* hydroxyl-covered α-Al₂O₃(11̄02) bearing 4.1 bridging and 4.1 terminal OH per nm², surface O atom (bonded to H and Al, and to Si of the adsorbate; accepting an H bond from O, donating an H bond to Cl; 0.2 Å above the adsorbate-free surface's top heavy atom) beside reacted SiMe3Cl (split into C3H9Si (on O) and Cl (on Al)), surface coverage 0.82 nm⁻²: PBEsol ΔSCF on r2SCAN+rVV10 geometries (remark: its lab check passed, but had no case like this; other products may be lower) binding energy Eb of the oxygen 1s level with respect to the vacuum level of the surface without adsorbates (calibrated to one measured line) 537.81 eV, oxygen 1s core-electron binding energy shift (ΔCEBE) from the same level in the substrate 1.95 eV
* C substituting for Si at the coincidence interface of Si-terminated NiSi2(111) with O-terminated α-quartz SiO2(0001), one solute atom per 0.88 nm², matched at 7:4 surface cells, rotated by 19.1°, SiO2 strained by 2.4% and 2.4%: DFT-PBEsol (remark: not checked against measurements; an idealized interface, with no sites tried inside the SiO2; the partner has distorted) segregation energy from its most stable form, off the lattice sites beside an empty Si site, in bulk NiSi2 (negative if bound) (most stable site) -2.50 eV
* H_i close to the Si(001)–HfSiO₄ boundary, within the amorphous HfSiO₄ layer, 0.2 Å from its boundary with the upper (001) face of Si (interface 1), q = +1: bound to 1 Si, q = -1: bound to 1 Si: TASK (remark: one site in one model; one charge is only metastable; its rebonding leaves an atom further out short of a bond; not converged with the cell's size; the same calculation in HSE06 missed its lab check) Fermi energy relative to the Si VBM at which charge states +1 and 0 are equally stable 1.91 eV
* Ta(CH₃O)₂(NH₃)* → Ta(CH₃O)₂(NH₂)* + H* on the N-terminated ε-TaN(101̄1) surface: harmonic transition-state theory on rev-vdW-DF2 (remark: this method missed its lab check on barriers) log10 of the rate constant of the forward reaction in s⁻¹ at 200 °C 7.3, log10 of the rate constant of the forward reaction in s⁻¹ at 300 °C 8.2, log10 of the rate constant of the forward reaction in s⁻¹ at 400 °C 8.9, log10 of the reverse rate coefficient in s⁻¹ per surface site at 300 °C, for unit coverages of the reacting species -4.2
* Zn 4-atom cluster supported on TiN(111) with a complete F layer occupying the next layer of N sites, most stable isomer not lying flat on the surface: r2SCAN+rVV10 (remark: an idealized termination) shortest intracluster Zn–Zn distance 2.60 angstrom, nearest-neighbour distance to surface F 3.39 angstrom, qB(cluster) 0.10 e, net spin magnetization of the cluster by Hirshfeld partitioning 0.0 μ_B, E_adh (vs. isolated cluster at its as-adsorbed geometry, positive if bound) 0.37 eV
* amorphous In-Ga-Zn-O (In:Ga:Zn = 4:1:1), O atom (bonded to 1 In, 1 Ga and 1 Zn; 3.85 Å from the defect) at an O vacancy (charge 0; the missing O was bonded to 2 In, 1 Ga and 1 Zn; nearest metals Zn at 1.7 Å, Ga at 2.0 Å, In at 2.4 Å, In at 2.6 Å and Ga at 3.2 Å): DFT-r2SCAN (remark: such values missed their lab check; a learned potential made the glass) nuclear quadrupole coupling constant C_Q of ¹⁷O 5.06 MHz, ηQ 0.40
* product complex of the gas-phase ligand exchange AlHCl2 + AlH3 → AlH2Cl + AlH2Cl, spin singlet: ωB97X-D3(BJ) distance between the Al and Cl atoms whose bond is broken in the reaction 3.91 angstrom, Al-Cl Mayer bond order (bond broken by the reaction) 0.02, distance between the Al and H atoms whose bond is broken in the reaction 1.73 angstrom, Al-H Mayer bond order (bond broken by the reaction) 0.47, Al-H bond distance (bond that forms during the reaction) 1.73 angstrom, MBO of the Al–H bond that forms in the reaction 0.47
* surface-hydroxylated m-HfO₂(001) (7.6 OH_br/nm²), N atom (bonded to 2 H and C, and to Hf of the surface; donating an H bond to O) of intact adsorbed aniline, surface coverage 0.95 nm⁻²: HSE06 ΔSCF on r2SCAN+rVV10 geometries (remark: its lab check passed, but had no case like this) binding energy Eb of the nitrogen 1s level with respect to the vacuum level of the surface without adsorbates (calibrated to one measured line) 405.03 eV
* gas-phase reaction Ru(chd)(CO)2 + cyclo[NHSiH2NHSiH2] → RuH(cyclo[NSiH2NHSiH2])(chd)(CO)2, second reactant: a molecular model of a silazane ring of two Si; surface modeled: silicon nitride; chd: 1,3-cyclohexadiene: ωB97X-D3(BJ) (remark: the pair has a much lower bound form, so the molecule may stay on the site instead; a structure keeps a stray imaginary mode) change in zero-point energy on reaction -2.0 kJ/mol
* the reaction HCOOH* → COOH* + H* on Ru(0001) precovered with 2.9 CH2CHCH2 per nm², 1.02 nm² cell: optB88-vdW//rev-vdW-DF2 (remark: the same calculation in rev-vdW-DF2 missed its lab check on clean surfaces' barriers) reaction barrier measured from the adsorbed reactant 0.60 eV, reverse barrier height, Eb,rev, from products at infinite separation on the surface 1.11 eV, difference in gas-referenced transition-state energy between the covered and clean surfaces (covered − clean) 0.23 eV
* ZnTe (space group F-43m), vacancy of Zn, in its lowest form at each charge: HSEsol (remark: not checked against measurements) principal value of the isotropic elastic dipole tensor, P, for q = -2 and EF = E_VBM (positive = expansive) -6.4 eV
* a bilayer of GaSe-type In2SSe (S-In-In-Se from the bottom) in AbbA CaaC stacking, sites lettered from the bottom, anions in capitals: DFT (LDA) (remark: not checked against measurements) VB edge position relative to E_vac on the upper side -5.842 eV, CBM vs. vacuum (top surface) -4.646 eV
* one Cd atom on free-standing monolayer 1H-MoSe2 with one Se vacancy in the upper face, where it lands from below: r2SCAN+rVV10 (remark: this method missed its lab check) vertical displacement from the sheet midplane, upward positive -4.53 angstrom
* reaction AlH(CH3)2* → AlH(CH3)* + CH3* on Al-terminated γ-TiAl(110) precovered with 17.5 Al per nm², periodic surface cell of 1.37 square nanometres: harmonic transition-state theory on RPBE//rev-vdW-DF2 (remark: an adsorbed state may be short-lived; the barrier may be far too high, as the top wasn't joined to the reactant; no saddle, as the path falls straight to the products) log10 of the rate constant of the forward reaction in s⁻¹ at 200 °C 6.7, log10 of the rate constant of the forward reaction in s⁻¹ at 300 °C 7.7, log10 of the rate constant of the forward reaction in s⁻¹ at 400 °C 8.4
* added chlorine atom in amorphous Ru₈₀P₂₀, in one cell, at the highest saddle of the easiest endless path, with nearby atoms Ru 2.20, Ru 2.24, Ru 2.24, Ru 2.27, Ru 2.29, Ru 2.74 Å away, without zero-point energy: PBEsol on rescaled r2SCAN geometries (remark: not checked against measurements; a most stable site has a host atom moved to another place, and a lower one may have been missed; for H in metallic glasses such barriers are mostly above the measured ones; a learned potential made the glass) activation energy of the diffusion coefficient 2.60 eV
* XeF2 adsorbed on hydroxylated bixbyite In2O3(111), with 3.4 bridging OH per nm², coverage 0.56 per nm², intact: r2SCAN+rVV10 (remark: at best metastable, as a reacted form is lower in r2SCAN+rVV10) surface deformation energy 0.07 eV, adsorbate preparation energy 0.03 eV, adsorbate-surface interaction energy E_int at the adsorbed geometry -0.84 eV, adsorption energy contribution from nonlocal vdW correlation -0.26 eV, zero-point energy change upon adsorption (ΔZPE) 0.02 eV, highest normal-mode wavenumber of the adsorbate in the harmonic approximation 506 cm^-1